MS-PBEl run on GaFe5V4 (P4/mmm) finished: D(E) averaged from about 0.2 eV below to about 0.2 eV above E_F = 0.759 states/eV per atom, degree of spin polarisation around E_F = 57.17 %, maximum spin magnetic moment on a single atom = 1.355 Bohr magnetons
rVV10 run on In3Se4 (R-3m), Pt substitutional on In (Pt_In) (6-fold site), substitution level 1/12 finished: ΔE_sub = 0.44 eV
r2SCAN run on D022 InPd3, Ge substitutional on In (Ge_In), substitution level 1/8 finished: a-axis lattice constant = 4.131 Å, length of lattice vector c = 7.425 Å, mean dopant–neighbour distance over the 12 closest atoms = 2.783 Å, atomic volume change ΔΩ/Ω_0 = -0.905 %
r2SCAN+rVV10 run on Cd2HgZnTe4 (P-42m), Mn substituting for Zn, 1 in 4 finished: net μ_spin per cell = 5 Bohr magnetons, maximum spin magnetic moment on a single atom = 4.484 Bohr magnetons
BEEF-vdW run on Tl3SeF (P2_1/m), (010)-oriented surface, 6.3 Å thick finished: E_vac − E_CBM = 3.34 eV
MACE-MPA-0 (machine-learned potential) run on AlGaPSb (Cm) (remark: without LO-TO splitting) finished: highest Γ-point phonon frequency = 374 cm-1
HISS run on Ni5Fe4 (I4/mmm), (100)-oriented surface, 11.3 Å thick (remark: doubtful: it includes the strain energy of another functional's geometry) finished: E_surf = 1.63 J m⁻²
PBEsol run on W13Ta3 (Amm2), Nb substitutional on Ta (Nb_Ta) (next to 2 Ta and 6 W), substitution level 1/6 finished: D(E) averaged from about 0.4 eV below to about 0.4 eV above E_F = 0.402 states/eV per atom
vdW-DF3-opt1 run on PdScSi, slab model of the (11-20) surface, slab thickness of about 11 Å, surface indexed in the ordered cell finished: E_vac − E_F = 4.36 eV
HSE06 run on VTiAs (P4/nmm), (100)-oriented surface, 7.1 Å thick finished: D(E) averaged from about 0.2 eV below to about 0.2 eV above E_F = 0.330 states/eV per atom
rVV10 run on NbWS2Se2 (Cm), neutral S-on-Se antisite (site 1 of 4), 24-atom cell, from the pure elements finished: formation energy = -0.57 eV
r2SCAN run on CaAuAl2 (Cmcm), (001) surface, 3.5 Å film finished: D(E) averaged from about 0.2 eV below to about 0.2 eV above E_F = 0.807 states/eV per atom
LDA run on ordered GaAs0.375Sb0.625 (P1), neutral vacancy on the As sublattice (V_As) (site 1 of 3), 32-atom supercell finished: D(E) averaged from about 0.4 eV below to about 0.4 eV above E_F = 0.136 states/eV per atom
optB88-vdW run on AlYGe (I4/mmm), neutral vacancy on the Al sublattice (V_Al), 30-atom supercell finished: D(E) averaged from about 0.4 eV below to about 0.4 eV above E_F = 0.378 states/eV per atom
r2SCAN run on Ni4Pt3Co (C2) finished: a-axis lattice constant = 5.225 Å, unit-cell parameter b = 14.74 Å, length of lattice vector c = 3.627 Å, density = 14.51 g/cm^3, mean distance to the closest neighbouring atom = 2.541 Å, average distance from Ni to its 12 nearest neighbors = 2.611 Å
HISS run on Sn3GaLa4 (Pmm2) finished: D(E) averaged from about 0.4 eV below to about 0.4 eV above E_F = 0.637 states/eV per atom
r2SCAN+rVV10 run on TiTa2O6 (P4_2/mnm) finished: D(E) averaged from about 0.4 eV below to about 0.4 eV above E_F = 0.401 states/eV per atom, degree of spin polarisation around E_F = 42.28 %, maximum spin magnetic moment on a single atom = 0.934 Bohr magnetons
HSE06 run on Ag5AuY6 (P2/m), Ca substitutional on Y (Ca_Y) (14-fold site), substitution level 1/12 finished: D(E) averaged from about 0.4 eV below to about 0.4 eV above E_F = 0.554 states/eV per atom
r2SCAN run on Al4CuCo2Ru (I4/mmm), (100)-oriented surface, 5.9 Å thick finished: mean distance to the closest neighbouring atom = 2.476 Å, distance between the top and bottom atomic planes of the slab = 4.112 Å, closest atom–atom distance = 2.412 Å
SG4 run on BaPdSn3, (100) film, about 10 Å thick, with Ni for the outermost Pd (remark: doubtful) finished: D(E) averaged from about 0.2 eV below to about 0.2 eV above E_F = 0.538 states/eV per atom
r2SCAN run on InBa2Se4 (P2_1/m) finished: mean nearest-neighbor distance d_NN(Se) = 2.586 Å
HSE06 run on Ti2Si (P6_3/mmc), (10-10)-oriented surface, 15.2 Å thick (remark: doubtful: it includes the strain energy of another functional's geometry) finished: E_surf = 2.59 J m⁻²
HSE06 run on Pt6Y2Si (R-3m), (0001)-oriented surface, 17.3 Å thick finished: theoretical E_g = 0.00 eV
evGW0@r2SCAN run on LaYCu2O2Te2 (P4mm), neutral O vacancy, 32-atom cell finished: theoretical width of the largest electronic gap close to E_F = 1.306 eV, theoretical E_LUMO − E_HOMO = 1.306 eV
r2SCAN run on InPd14Mg (P4/mmm), neutral antisite In on the Pd sublattice (In_Pd) (site 4 of 5), 32-site supercell, all Δμ = 0 relative to the elemental phases finished: formation energy = -0.75 eV
BEEF-vdW run on Ni2CoY3 (P4/mmm), neutral antisite Co on the Y sublattice (Co_Y) (next to 8 Ni), 24-atom supercell finished: D(E) averaged from about 0.4 eV below to about 0.4 eV above E_F = 0.783 states/eV per atom
PBEsol run on Ga2AlPAs2 (Imm2), (010) surface, 5.9 Å film finished: theoretical E_g = 0.27 eV
HSE06 run on CoI3 (R-3) finished: theoretical minimum direct energy gap = 1.812 eV
rMS-RPBEl run on In3ZrHf2, slab model of the (010) surface, approximately 13 Å in thickness, {110}-oriented with respect to the parent tetragonal axes finished: D(E) averaged from about 0.2 eV below to about 0.2 eV above E_F = 0.661 states/eV per atom
r2SCAN run on SnIn5Au3, slab model of the (010) surface, ~14 Å thick ({110} of the parent cubic lattice), outermost In replaced by Ag finished: E_vac − E_F = 4.34 eV
vdW-DF-cx run on ordered ZrTe1.25S0.75 (Cm) (remark: doubtful: it includes the strain energy of another functional's geometry) finished: ΔH_mix relative to ZrTe2 (P63mc) and ZrS2 (P63mc) = 14.12 meV atom⁻¹
LC-ωPBE run on In4Ga3P3As4 (Cm), Ti substituting for In (next to 3 As and 1 P), 1 in 12 (remark: doubtful) finished: theoretical width of the largest electronic gap close to E_F = 5.054 eV, theoretical E_LUMO − E_HOMO = 5.054 eV, maximum spin magnetic moment on a single atom = 0.881 Bohr magnetons